Computed values

| Formula | Space group | Case | Functional | Remark | Result |
|---|---|---|---|---|---|
| amorphous gallium-zinc oxide (2:1 Ga:Zn) | - | Zn atom (bonded to 5 O at 1.94 to 2.50 Å), melt-quench model no. 5, without defects | r²SCAN | such values missed their lab check; a learned potential made the glass | electric quadrupole interaction constant C_Q(⁶⁷Zn) 25.2 MHz; asymmetry parameter η of the electric field gradient tensor 0.67 |
| C-type yttrium(III) oxide | - | native oxygen interstitial next to a zirconium atom occupying an yttrium lattice site, charge -1, on the Y site with 6 O at 2.25 to 2.33 Å, atom: O with 1 Zr at 2.06 Å, 3 Y at 2.26 to 2.29 Å and 4 O at 2.51 to 2.65 Å, part of the defect | PBEsol ΔSCF on r2SCAN geometries | such values missed their lab check | O 1s core-level shift relative to the perfect crystal -0.64 eV |
| Pt on Si's site near the interface of pseudomorphic Si0.75Ge0.25 on Si(001) | - | 2.1 Å inside the Si₀.₇₅Ge₀.₂₅ layer from interface no. 1, 4-fold Si coordination | TASK | one site in one model; one charge is only metastable | (+2/+1) charge transition level above the VBM of Si₀.₇₅Ge₀.₂₅ -0.24 eV; (+1/0) charge transition level above the VBM of Si₀.₇₅Ge₀.₂₅ -0.08 eV; (-1/-2) charge transition level above the VBM of Si₀.₇₅Ge₀.₂₅ 0.87 eV |
| Zn on Si's site near the interface of amorphous SiO2 on amorphous InGaZnO4 | - | 1.0 Å into the amorphous SiO2 from interface 1, at a site bonded to 4 O | TASK | one site in one model; shallow levels aren't counted; includes a wider rearrangement of the stack | stable charge state at the VBM of amorphous InGaZnO₄ 2 e; q(E_F = E_CBM), a-InGaZnO₄ -2 e |
| first transition state in the aqueous oxidation of the Si-H bond of Si(OSiH3)(SiH3)2-H (a cluster model of silicon's native oxide) by H2O2 with HF | - | 3 further explicit waters, etchant at 1 mol/L, its parts already together, multistep oxidation; at this point: Si-O forms and 3 H transfers | B3LYP-D4/C-PCM | - | Si(central)–H(leaving) bond length 1.489 Å; magnitude of the imaginary frequency ν‡ 139 cm^-1; forming Si–O bond distance 1.890 Å; angle between the incoming and leaving groups at the reaction center 89 degrees |
| zinc-blende ZnSe | - | chromium atom occupying a zinc lattice site, total magnetic moment 4 μB for q = 0 and 5 μB for q = -1 | HISS | such values missed their lab check | vertical PL energy, conduction band electron captured by the defect at q = 0 0.18 eV; vertical optical transition energy for electron ionization at q = -1 0.63 eV; vertical luminescence energy for valence-band hole capture, initial defect charge -1 2.23 eV; vertical hole photoionization energy of the defect in charge state 0 2.68 eV |
| 4H-carborundum | - | nitrogen interstitial next to a nitrogen atom occupying a carbon lattice site, most stable configuration of each charge state | HSE06 | the pair may not be bound; not checked against measurements | ε(+2/+1) − E_VBM at ΔV/V = -1.5% (hydrostatic) 0.389 eV; ε(+2/+1) − E_VBM at ΔV/V = +1.5% (hydrostatic) 0.363 eV; (+2/+1) charge transition level above the VBM at -2% biaxial strain in the (001) plane 0.410 eV; (+2/+1) charge transition level above the VBM at +2% biaxial strain in the (001) plane 0.190 eV; thermodynamic transition level (+2/+1) relative to the valence band maximum, uniaxial stress along [100] giving -1% strain, energetically preferred orientation 0.300 eV; thermodynamic transition level (+2/+1) relative to the valence band maximum, uniaxial stress along [100] giving +1% strain, energetically preferred orientation 0.330 eV |
| amorphous In-Ga oxide (In:Ga = 2:1) | - | O atom (bonded to 1 In and 2 Ga; 3.47 Å from the defect) at interstitial H (charge -1; as H on metal; nearest metals In at 1.8 Å, Ga at 2.5 Å, Ga at 2.8 Å, Ga at 2.9 Å and Ga at 3.0 Å) | HSE06 on r2SCAN geometries | such values missed their lab check; a learned potential made the glass; usually not the lowest form at this charge; includes a lasting rearrangement of the glass | oxygen-17 quadrupolar coupling C_Q 6.08 MHz |
| NiAl (nickel monoaluminide) | No. 221 | random distribution of Ge on the Al sublattice, concentration 12% on the aluminum sublattice, 6.1 per 100 sites overall | LDA on PBEsol geometries | - | density of states at the Fermi level 0.39 states/(eV atom) |
| initially bare α-quartz SiO2(0001), closed by siloxane bridges, then modified (added HF: 3.5 per nm²) | - | recoil ejection of SiF(OH) from the surface, kick along the outward normal to the group SiF(OH) as a whole, which has 2 Si-O bonds to the surface and whose Si lies 2.08 Å below the highest atom, 1.44 nm² cell at 0 K, one trajectory after a recoil of 19.79 eV, the departing fragment being the kicked atoms with any ligands that hung on them, less any that have broken away | r2SCAN molecular dynamics | - | out-of-plane kinetic energy of the departing fragment at 7.01 fs 17.01 eV; out-of-plane kinetic energy of the departing fragment at 14.2 fs 12.58 eV; out-of-plane kinetic energy of the departing fragment at 23.18 fs 8.00 eV; out-of-plane kinetic energy of the departing fragment at 35.92 fs 3.55 eV; out-of-plane kinetic energy of the departing fragment at 66.17 fs 0.36 eV; out-of-plane kinetic energy of the departing fragment at 119.6 fs 0.12 eV |
| reaction Ru(cymene)(tmm)* → Ru(cyclo[C(CH(CH3)2)CHCHC(CH2)CHCH])(tmm)* + H* on Ru(0001) precovered with 3.8 NH per nm² | - | 1.59 nm² cell, cymene: p-cymene, tmm: trimethylenemethane | harmonic transition-state theory on rev-vdW-DF2 | this method missed its lab check on clean surfaces' barriers; may be too fast, as any rise to the separated fragments isn't counted | log10(k_1/s⁻¹), forward step, T = 200 °C 11.5; log10(k_1/s⁻¹), forward step, T = 300 °C 11.8; log10(k_1/s⁻¹), forward step, T = 400 °C 12.0 |
| polar orthorhombic Hf₀.₅Zr₀.₅O₂ whose cation sites are 6.25% Al and 3.12% Ti, with 1.56% of the O sites vacant to compensate | - | stress-free, one Zr₁₅Hf₁₄Al₂TiO₆₃ SQS, homogeneous ferroelectric reversal along the tetragonal-mediated path | r2SCAN+rVV10 | the tetragonal structure is distorted | V/N_cation at the transition state 33.28 Å3; calculated electronic band gap (at the transition state) 3.5 eV |
| wurtzite gallium mononitride | - | sulfur atom occupying a nitrogen lattice site next to a lithium atom occupying a gallium lattice site, charge 0, spin 1/2, about Cs symmetry, nucleus: N with 3 Ga at 1.94 to 1.97 Å and 1 Li at 2.23 Å, with the most spin | PBEsol on HSE06 geometries | - | isotropic part of the nitrogen-14 hyperfine tensor 14.5 MHz; dipolar hyperfine coupling T of ¹⁴N (A∥ = A_iso + 2T) 22.8 MHz; quadrupolar coupling constant C_Q for nitrogen-14 1.70 MHz; atomic spin population (Voronoi partitioning) 0.494 electrons |
| a-InGaZnO (In:Ga:Zn = 1:1:2) | - | O atom (bonded to 1 Ga and 2 Zn; 2.69 Å from the defect) at an O vacancy holding one H (charge -1; as H on metal; the missing O was bonded to 2 Ga and 1 Zn; nearest metals Ga at 1.5 Å, Ga at 1.7 Å, Zn at 2.1 Å, Zn at 3.2 Å and Zn at 3.4 Å) | HSE06 on r2SCAN geometries | such values missed their lab check; a learned potential made the glass; metals trap two of the electrons, and in HSE06 such forms are almost never as stable as charge +1 | oxygen-17 quadrupolar coupling C_Q 3.84 MHz |
| N-site-doped GaN (P63mc, [P]/([P]+[N]) = 2.78%, N_P = 1.2×10²¹ cm⁻³) | - | periodically doped with neutral impurities, r2SCAN cell parameters from before doping, excluding SOC | LAK on r2SCAN geometries | not checked against measurements | VBM shift upon doping, with host-core alignment 0.299 eV; remaining spectral weight at the top of the valence band 55 %; P contribution to the valence band maximum 18 %; doping-induced conduction band edge shift (aligned at the host cores) 0.080 eV; unfolded spectral weight of the conduction band minimum 96 %; P character of the CBM 0.9 % |
| Si(CH₃)(OH)₂–OSiH₃ + H₃PO₄ (aqueous Si–O cleavage, low-k organosilicate cluster model) | - | no additional explicit waters, 1 M etchant, direct pathway without adduct formation | DLPNO-CCSD(T)/CBS//B3LYP-D4 plus ωB97M-V/SMD solvation | this method missed its lab check | ΔG of the reactant complex vs. separated reactants (25 °C) 9.6 kJ mol⁻¹; TS Gibbs energy relative to the separated reactants at 25 °C (Si-O formation, Si-O rupture, H transfer) 104.1 kJ mol⁻¹; relative Gibbs energy of the post-reaction complex (25 °C, separated reactants as zero) 19.8 kJ mol⁻¹ |
| AlN(0001) with 6.0 × 10¹⁴ HCl/cm² adsorbed on an initial termination of 75% Al–OH and 25% Al–H₂O | - | periodic surface cell, 1.00 nm² in area | HSE06//r2SCAN+rVV10 | a rebuilt layer, which a real surface needn't reach; the polar slab has an unscreened field; the starting surface has a lower form | valence band maximum of the slab's upper half relative to vacuum -7.78 eV |
| β-trisilicon tetranitride | - | phosphorus atom occupying a silicon lattice site next to a hafnium atom occupying a silicon lattice site, charge -3, atom: N with 2 Si at 1.72 to 1.77 Å, 1 P at 1.83 Å and 1 Hf at 2.37 Å, 1.8 Å from the defect | PBEsol ΔSCF on r2SCAN geometries | such values missed their lab check | N 1s XPS chemical shift vs. the equivalent site in the defect-free crystal -1.02 eV; N 1s XPS chemical shift vs. the mean of all nitrogen sites in the defect-free crystal -0.92 eV |
| amorphous In-Zn oxide (In:Zn = 1:3) | - | O atom (bonded to 4 Zn; 3.29 Å from the defect) at an O vacancy holding one H (charge +1; as H on metal; the missing O was bonded to 2 In and 2 Zn; nearest metals Zn at 1.9 Å, Zn at 2.2 Å, In at 2.4 Å, In at 2.4 Å and Zn at 3.1 Å) | r²SCAN | such values missed their lab check; a learned potential made the glass | oxygen-17 quadrupolar coupling C_Q -2.53 MHz; asymmetry parameter η of the electric field gradient tensor 0.56 |
| ZrSiO4 | I41/amd | La on Zr's site next to a vacancy of O, charge -2, spin 1/2, about Cs symmetry, nucleus: O with 1 Si at 1.60 Å, 1 Zr at 2.15 Å and 1 La at 2.39 Å, 2.15 Å from the atom with the most spin | HSE06 | - | a_iso(¹⁷O) 6.78 MHz; ¹⁷O dipolar hyperfine coupling T (A∥ = a_iso + 2T) -1.71 MHz; quadrupolar coupling constant χ of oxygen-17 -3.55 MHz; η_Q 0.20; atomic spin population (Voronoi partitioning) 0.046 electrons; s-projected spin magnetization within the atom's PAW sphere -0.001 electrons |
| H₃PO₄-mediated Ga–N bond scission in the GaN model cluster GaCl₂(H₂O)-NHGa(OH)₂(H₂O) in water | - | microsolvated by 3 extra waters, 1 mol/L etchant, metal binds the entering ligand first | PBE0-D3(BJ)/SMD//B3LYP-D4 | this method missed its lab check; the metal has fewer neighbors than in many solids, so may react far more easily than its film; the metal may hold too few waters; ωB97M-V's barriers on metals are below measured ones; forms with a further bridge, which can be much lower, were left out | free energy of activation ΔG_act (25 °C, max. rise from reactants or any prior minimum) 63.5 kJ mol⁻¹; base-10 logarithm of the per-bond Eyring rate in s⁻¹ at 25 °C and an etchant concentration of 1 mol L⁻¹ 1.7 |
| zinc-blende GaP | F-43m | Si on Ga's site next to a vacancy of Ga, charge -2 | r²SCAN | - | Bader charge on a single P atom at 4.0 Å from the defect centre -1.03 e; Bader charge on a single Ga atom at 4.2 Å from the defect centre 0.77 e; Ga Bader charge averaged over 4 atoms located 5.0 Å from the center of the defect 0.77 e; Bader charge on a single Ga atom at 5.7 Å from the defect centre 0.78 e |
| InAlP2 (P-4m2) with Si on 12.5% of the In sites (1.4×10²¹ cm⁻³) | - | ordered alloy, periodic array of neutral dopants, at the undoped r2SCAN lattice, no spin-orbit coupling | TASK on r2SCAN geometries | not checked against measurements | number of delocalised electrons contributed per dopant 1 |
| intermetallic Os₂Al₃ | No. 139 | vacant aluminum site next to the nitrogen interstitial, Al vacancy at Wyckoff 2a | RPBE | not checked against measurements; a lower pair with a displaced host atom isn't counted; only metastable, as the same atoms are lower as a pair | formation energy above that of the most favorable N site, at the Os-rich extreme where the formation energy of a native defect falls to zero 2.34 eV; formation energy above that of the most favorable N site, at the Al-rich extreme where the formation energy of a native defect falls to zero 3.60 eV; relative formation energy of N (most stable site = 0) at chemical potentials midway between the two limits 2.85 eV |
| a-InGaZnO (In:Ga:Zn = 2:1:2) | - | O atom (neighbours Ga at 1.82 Å (which has 4 O), Zn at 2.00 Å (4 O), In at 2.16 Å (5 O), In at 2.40 Å (6 O)), melt-quench model no. 7, without defects | HSE06 ΔSCF on r2SCAN geometries | not checked against measurements; a learned potential made the glass | oxygen 1s core-level binding energy minus its mean value in the film without defects 0.40 eV |
| amorphous MgAl2O4 | - | one Ne atom, at one cell's lowest site, centred 2.46 Å from the nearest atom of the undisturbed glass, closest contact Ne to O 2.58 Å | r2SCAN+rVV10 | not checked against measurements; a learned potential made the glass | E(host + dissolved gas) − E(host) − E(free gas) 0.27 eV; solution-energy zero-point correction ΔE_ZPE 0.03 eV |
| gas-phase TS for protolytic formation of W(CH₃)₅Cl from W(CH₃)₆ and HCl with release of CH₄ | - | S = 0 pathway | ωB97X-D3(BJ) | - | W-C distance (breaking bond) 2.31 Å; Mayer bond order for the W-C bond being cleaved 0.82; H-Cl distance (breaking bond) 1.39 Å; Mayer bond order for the H-Cl bond being cleaved 0.69; forming W–Cl bond length 2.84 Å; W–Cl Mayer bond order (forming bond) 0.39 |
| α-aluminium oxide | - | bismuth atom occupying an aluminum lattice site, total magnetic moment 0 μB for q = +2 and 1 μB for q = +1 | HSE06 | such values missed their lab check | Franck–Condon shift d_FC in charge state +2, from the geometry of charge state +1 1.37 eV; mean number of phonons emitted (Huang–Rhys factor) on relaxing in charge state +2 from the charge +1 geometry 30; effective phonon energy at charge +2, +2/+1 configuration coordinate 36 meV; Franck–Condon shift d_FC in charge state +1, from the geometry of charge state +2 1.55 eV; mean number of phonons emitted (Huang–Rhys factor) on relaxing in charge state +1 from the charge +2 geometry 35; effective phonon energy at charge +1, +2/+1 configuration coordinate 37 meV |
| In₀.₅Ga₀.₅As(110) surface carrying 16.5 adsorbed chlorine atoms per nm², with no adsorbates beforehand | - | removal of one surface atom as InCl3(g), periodic surface cell, 1.46 nm² in area | HSE06//r2SCAN+rVV10 | not checked against measurements; a rebuilt layer, which a real surface needn't reach; an upper bound; the alloy is an ordered stand-in | E_removal (easiest site found, any ligands from the surface) 0.93 eV |
| Mg₃CdTe₄ (magnesium cadmium telluride) | No. 215 | silver atom occupying a magnesium lattice site, alloy with ordered site occupancies, growth conditions best suited to forming the defect, μ_Ag − μ_Ag(elemental) = -0.08 eV, μ_Mg − μ_Mg(elemental) = -1.96 eV | r2SCAN+rVV10 with HSE06 band edges | the defect may not keep this charge in a larger cell; not checked against measurements | formation energy at the VBM for charge state +2 1.31 eV |
| GeS₂ in the amorphous state | - | reaction S-S + H2 → S-H + H-S of one molecule with one S-S bond, at one 2.06 Å bond picked for a low transition state, for a low product and as typical, with the attacked S bonded to 1 S and 1 Ge, and the leaving S to 1 S and 1 Ge at an angle of 101° to the bond | r2SCAN+rVV10 | a learned potential made the glass; other bonds change too | zero-point vibrational energy (ZPVE) correction to the saddle-point energy relative to the free molecule and the gas-free glass 0.08 eV |
| TaC | Fm-3m | S trapped at a vacancy of C, S next to 6 Ta and 12 C | r²SCAN | - | shortest sulfur-tantalum distance 2.46 Å; shortest sulfur-carbon distance 3.16 Å; distance from S to the nearest ideal C lattice site (vacant) 0.00 Å |